La2GeS (space group P4/mmm)
functional: r2SCAN+rVV10
ΔHf: -1.75 eV atom⁻¹

La3Co4Ge4 (space group I4/mmm)
functional: r2SCAN
ΔHf: -0.55 eV atom⁻¹

NiAl3Ge3 (nickel aluminum germanide) (space group P-3m1, trigonal)
functional: r2SCAN
ΔHf: -0.20 eV atom⁻¹

AgScMoO5 (silver scandium molybdenum oxide) (space group P21/c, monoclinic)
functional: r2SCAN
ΔHf: -2.23 eV atom⁻¹

La5Ta2O12 (lanthanum tantalum oxide) (space group C2/m, monoclinic)
functional: r2SCAN
ΔHf: -3.56 eV atom⁻¹

CO3SZn2 (space group Pna21, orthorhombic)
functional: r2SCAN+rVV10
ΔHf: -1.32 eV atom⁻¹

BFe3Mn3Si2 (space group P-62m, hexagonal)
functional: r2SCAN
ΔHf: -0.28 eV atom⁻¹

Ti3Si (titanium silicide) (space group Cmcm, orthorhombic)
functional: r2SCAN
ΔHf: -0.47 eV atom⁻¹

Mn3TiN3 (manganese titanium nitride) (space group Pmmm, orthorhombic)
functional: r2SCAN
ΔHf: -0.90 eV atom⁻¹

Lu2TiO5 (space group C2/m), no spin
functional: r2SCAN
ΔHf: -3.70 eV atom⁻¹

Sr3Si2O7 (space group I4/mmm)
functional: r2SCAN
ΔHf: -3.04 eV atom⁻¹

Li3(B2H7)(BH4)2 (space group Cmmm)
functional: r2SCAN
ΔHf: -0.30 eV atom⁻¹

NaLa2Nb6W3Te3O36 (space group P-3m1)
functional: PBEsol
ΔHf: -2.20 eV atom⁻¹

Ca2Au2O3 (space group P4/mmm)
functional: r2SCAN
ΔHf: -1.69 eV atom⁻¹

CuGa2VN4 (copper gallium vanadium nitride) (space group P2221, orthorhombic)
functional: r2SCAN
ΔHf: -0.59 eV atom⁻¹

Mg2SnMoSe6 (magnesium tin molybdenum selenide) (space group P1, triclinic)
functional: r2SCAN+rVV10
ΔHf: -0.89 eV atom⁻¹